Computed values

Task: estimate the M06 result for β-acetonitrile (C2H3N) [Cmc21] (+4.5% uniaxial strain along [010]).
Answer: calculated direct gap Eg,dir 9.179 eV